formula	system	functional	remark	result
product complex of the gas-phase silylation MoH2(EtCp)2 + SiH4 → MoH2(EtCp)(SiH3) + EtCpH	singlet; EtCpH: 1-ethylcyclopentadiene	ωB97X-D3(BJ)	-	ΔS(298 K, 1 bar) relative to separated reactants -163.2 J/(mol K); length of the extra carbon-silicon bond connecting the two reaction partners 2.70 Å; Mayer bond order of the extra carbon–silicon bond connecting the two reactant fragments 0.17; length of the extra hydrogen-silicon bond connecting the two reaction partners 1.98 Å; Mayer bond order of the extra hydrogen–silicon bond connecting the two reactant fragments 0.22; Hirshfeld partial charge summed over the first reactant's atoms 0.14 e
silanol-bearing α-cristobalite SiO₂(101) (4.9 single SiOH/nm²)	one impact of a neutral 50 eV Ar atom, incident along the normal, on a line that passes 0.60 Å from H 0.1 Å above the top and 1.31 Å from O 0.3 Å below the top, slab at 0 K, at the moment of the greatest force on the projectile	RPBE on r2SCAN geometries	not checked against measurements; one trajectory, not a mean	potential energy relative to the slab at rest and the projectile at infinity 27.29 eV
S-covered Ge(100) at 3.1 S atoms/nm², starting from the clean p(2×2) buckled-dimer surface	reaction H2S(g) → S(surface) + H2(g), 1.28 nm² cell	rev-vdW-DF2//r2SCAN+rVV10	r2SCAN+rVV10 missed its lab check on metals; a rebuilt layer, which a real surface needn't reach	mean differential reaction energy over the range from zero to this coverage -0.89 eV
amorphous In-Ga oxide (In:Ga = 1:5)	O atom (bonded to 1 In and 2 Ga; 3.62 Å from the defect) at interstitial H (charge -1; as a hydroxyl; nearest metals Ga at 2.4 Å, Ga at 2.6 Å, Ga at 2.7 Å, Ga at 2.7 Å and Ga at 2.8 Å)	DFT (r2SCAN)	such values missed their lab check; a learned potential made the glass; metals trap two of the electrons, and in HSE06 such forms are almost never as stable as charge +1	C_Q (e²qQ/h) of ¹⁷O 6.43 MHz; EFG asymmetry parameter η 0.41
SiCl₄ adsorbed on Si-terminated MnP-type RhSi(011) (axes b < a < c) precovered with 7.6 Cl per nm²	1.58 nm² cell	r2SCAN+rVV10//rev-vdW-DF2	the same calculation in rev-vdW-DF2 missed its lab check on clean surfaces	adsorption energy E_ads (negative = bound) -0.36 eV; adsorption energy difference from the bare surface (positive if weaker) 0.15 eV
zirconium–oxygen bond rupture by the combined action of HF and H₃O⁺ in water for the ZrF₃–OSi(OH)₃ cluster representing zirconium silicate	3 further explicit waters, etchant at 1 mol/L, its parts already together, a path on which the metal first binds the new group	ωB97M-V/C-PCM//B3LYP-D4	this method missed its lab check; includes the metal's uptake of water; the metal may hold too few waters; forms with a further bridge, which can be much lower, were left out	relative Gibbs energy of the pre-reactive complex (25 °C, separated reactants as zero) -78.7 kJ mol⁻¹; ΔG_TS1 relative to the sum of the isolated reactants (Zr–F bond making, T = 25 °C) -53.9 kJ mol⁻¹; ΔG(INT1) at 25 °C relative to separated reactants (scissile bond intact, incoming non-water ligand coordinated to the metal) -53.0 kJ mol⁻¹; G_rel of intermediate 2 after coordination of a new non-water ligand to the metal and before bond cleavage (25 °C, reference: separated reactants) -96.0 kJ mol⁻¹; ΔG‡ for H transfer via TS3 measured from the separated reactants at 25 °C -84.3 kJ mol⁻¹; ΔG of INT3 vs. separated reactants (bond intact, new ligand other than H2O on the metal, 25 °C) -89.8 kJ mol⁻¹
non-crystalline In-Zn oxide of metal composition In:Zn = 1:3	Zn atom (bonded to 4 O; 2.93 Å from the defect) at an O vacancy holding one H (charge -1; as H on metal; the missing O was bonded to 3 In and 1 Zn; nearest metals In at 1.6 Å, In at 2.0 Å, Zn at 2.3 Å, In at 2.7 Å and In at 3.6 Å)	DFT (r2SCAN)	not checked against measurements; a learned potential made the glass; it may ionize in a larger cell; metals trap two of the electrons, and in HSE06 such forms are almost never as stable as charge +1; without the cell's charged background, about 0.2 eV higher per unit of positive charge; with the core hole its sign may differ	initial-state ΔBE(Zn 1s) vs. the Zn mean in the defect-free film -0.15 eV; Zn 1s binding energy shift in the initial-state approximation, relative to the same atom without the defect -0.02 eV
non-crystalline HfO₂ carrying 6.7 OH per nm² of surface	Zn atom (in C2H5Zn; bonded to C, and to 2 O of the surface) of the adsorbed product of the step O-H* + ZnEt2 → O-ZnEt* + C2H6, coverage 0.84 per nm²	PBEsol ΔSCF on r2SCAN+rVV10 geometries	its lab check passed, but had no case like this; one small patch, and a learned potential made the glass; its calibration, in a metal, may not carry over; the product may have lower forms	binding energy Eb of the zinc 2p3/2 level with respect to the vacuum level of the surface without adsorbates (calibrated to one measured line) 1026.35 eV
β-Si₃N₄	carbon–hydrogen complex (C_N–Hᵢ), on the N site with 3 Si neighbours at a mean 1.73 Å, net spin 0 μB at charge +2 and 1 μB at charge +1, in a metastable form at charge +1	HISS	one charge is never the lowest (negative U); the pair isn't bound at some charges; such values missed their lab check	Franck–Condon relaxation energy in charge state +2 after a vertical transition from charge state +1 1.63 eV; Franck–Condon relaxation energy in charge state +1 after a vertical transition from charge state +2 3.76 eV
reaction Cu(hfac)* → Cu* + hfac* on Al/Cu-terminated θ-CuAl2(101)	hfac: hexafluoroacetylacetonate	RPBE//rev-vdW-DF2	the saddle has no imaginary mode on a rigid slab; the surface itself rearranges; the barrier may be far too high, as the path may not begin at the reactant's lowest pose; the top lies below the separated reactants or products	forward barrier Ea,fwd, referenced to the adsorbed reactant -0.13 eV
an SnS-type monolayer of SiGeSe2 (Si and Se above, Ge and Se below)	in a form with no polar shift, on its own relaxed lattice	DFT (PBEsol)	not checked against measurements; the gap closes, so it's sensitive to the k-mesh	relative energy (polar phase set to zero) 37.93 meV per 4-atom cell
non-crystalline In-Ga oxide of metal composition In:Ga = 2:1	O atom (bonded to 4 In at 2.17 to 2.22 Å), defect-free, quenched sample 5	r2SCAN with semicore states	such values missed their lab check; a learned potential made the glass; the sign means little, as η is near 1	C_Q (e²qQ/h) of ¹⁷O -1.10 MHz